Si(100)-(2×1), with one H on each dimer atom, etch step (*Si)2(*SiH)GeF + HF(g) → (*Si)2GeF2 + *SiH2 (HF breaking the Ge-Si dimer bond; Ge in place of the reacting Si atom), 1.18 nm² cell | r2SCAN+rVV10 (remark: this method missed its lab check on barriers) | activation energy from the adsorbed state 1.56 eV | relative energy of the transition state, with the separated reactants as zero 1.07 eV | activation barrier in the reverse direction 1.80 eV
OH-terminated amorphous SiO$_2$ (4.1 OH nm⁻²), reaction O-H* + Ru(PhEt)(Et-chd) → O-Ru(PhEt)(Et-chd·H)* (Ru(PhEt)(Et-chd) = (1-ethyl-1,4-cyclohexadiene)(ethylbenzene)ruthenium) at a full inhibitor layer of trimethoxy(propyl)silane (bound by Si(nPr)(OMe)3 + H* → SiC5H13O2* + CH4O; 2.8 per nm²), A = 1.45 nm² per cell | optB88-vdW//r2SCAN+rVV10 (remark: not checked against measurements; a structure isn't fully relaxed; crowded by its periodic images; from a constrained structure, not a true saddle; one patch of a glass that a learned potential made; the slab has a lower form) | activation barrier from the adsorbed state 6.28 eV